DFT results

crystal, symmetry, functional, result
Ag2Cu2AsO6, #12, r2SCAN+U, electric field gradient Vzz at Ag -11.2 ×10²¹ V/m²; asymmetry parameter of the electric field gradient at Ag 0.39; electric field gradient Vzz at Cu -15.0 ×10²¹ V/m²; asymmetry parameter of the electric field gradient at Cu 0.17; absolute value of the nuclear quadrupole coupling constant of copper 80.0 MHz; highest ν_NQR(Cu) 40.2 MHz
ferruccite (NaBF4), #63, DFT-r2SCAN, electric field gradient Vzz at Na -0.43 ×10²¹ V/m²; asymmetry parameter of the electric field gradient at Na 0.17; absolute value of the nuclear quadrupole coupling constant of sodium 1.07 MHz; highest ν_NQR(Na) 0.537 MHz; electric field gradient Vzz at B -0.044 ×10²¹ V/m²; asymmetry parameter of the electric field gradient at B 0.67
FeCoAl2, P4/mmm, DFT-r2SCAN, electric field gradient Vzz at Fe -3.49 ×10²¹ V/m²; asymmetry parameter of the electric field gradient at Fe 0.00; electric field gradient Vzz at Co 2.96 ×10²¹ V/m²; asymmetry parameter of the electric field gradient at Co 0.00; absolute value of the nuclear quadrupole coupling constant of cobalt 30.0 MHz; highest ν_NQR(Co) 6.44 MHz
LiNbO3-type NiTiO3, -, r2SCAN+U, electric field gradient Vzz at Ni -0.23 ×10²¹ V/m²; asymmetry parameter of the electric field gradient at Ni 0.00; absolute value of the nuclear quadrupole coupling constant of nickel 0.913 MHz; highest ν_NQR(Ni) 0.457 MHz; electric field gradient Vzz at Ti 2.22 ×10²¹ V/m²; asymmetry parameter of the electric field gradient at Ti 0.00